First-principles data

monoclinic Al5In2AsP6 (space group Cm) by GGA-PBEsol → atomic volume 22 Å^3/atom
tetragonal CrW2HfN2 (space group P4mm) by PET-OMat-S (machine-learned potential) → atomic volume 12 Å^3/atom